Calculated properties

compound & symmetry & functional & calculated smallest direct gap [eV] \\
\hline
BeB2 & F-43m & DFT (PBE) & 1.26 \\